Calculated properties

hexagonal Fe-Sn compound Fe3Sn in P63/mmc, neutral Vac_Fe center, simulation box of 24 atoms by DFT (PBEsol) -> electronic density of states near the Fermi level (within about 0.4 eV) 0.795 states/eV per atom, near-EF spin polarization -26.67 %, net magnetic moment of the simulation cell (spin only) 37.38 Bohr magnetons, highest spin magnetic moment among all atomic sites 2.287 Bohr magnetons
rutile CrO2(100) in P42/mnm, film 8.8 angstroms in thickness by DFT (PBEsol) -> electronic density of states near the Fermi level (within about 0.2 eV) 0.373 states/eV per atom, near-EF spin polarization 99.90 %, highest spin magnetic moment among all atomic sites 2.212 Bohr magnetons
triclinic Ge2CSi7 in P1, Al_Ge center (site 2 of 2), 1/8 substitution by DFT (PBE) -> substitutional energy 0.74 eV
trigonal Mg4GeSiO8 in P3m1, neutral Vac_Mg center (site 1 of 2), simulation box of 28 atoms by DFT (PBE) -> mean radial displacement of the defect's first coordination shell (positive outward) 0.142 angstrom, displacement d_max of the most displaced host atom 0.170 angstrom
SnGe in Fmmm, (100) surface, 8.2 Å film by DFT (PBE) -> electron work function 4.22 eV
orthorhombic scandium zinc indium oxide (ScZnInO4) in Imma, neutral Vac_O center (next to 2 In, 1 Sc and 1 Zn), simulation box of 28 atoms by DFT (PBE) -> calculated largest energy gap near the Fermi level 1.371 eV, calculated gap between the highest occupied and lowest unoccupied levels 1.371 eV
monoclinic ordered Sn0.5Si0.5O2(010) in P21/c, film 9.1 angstroms in thickness by DFT (PBEsol) -> γ_surf 1.13 J/m2
monoclinic BiSb3Se3Te3 in Cm by PBE+D3(BJ) (remark: doubtful: the gap is so narrow that the bands may be crossed or inverted) -> calculated energy band gap 0.10 eV
TaPO5, (100) film, about 10 Å thick (on the ordered crystal's own axes) by HSE06@PBE -> ionization energy 8.84 eV
tetragonal Ca2SeO in P4/mmm by RPBE+D3 -> calculated energy band gap 2.15 eV
hexagonal Lu-La compound LuLa in P-6m2 by DFT (PBEsol) -> c13 24.92 GPa, c33 64.59 GPa, c44 17.60 GPa, Poisson's ratio (Voigt–Reuss–Hill average) 0.284, isotropic aggregate VP 2.627 km/s, aggregate shear-wave velocity VS 1.443 km/s
InGa4AlSb6 in P3m1, neutral Al-on-Ga antisite (site 3 of 4), 36-atom cell by DFT (PBE) -> mean radial displacement of the defect's first coordination shell (positive outward) 0.003 angstrom, displacement d_max of the most displaced host atom 0.005 angstrom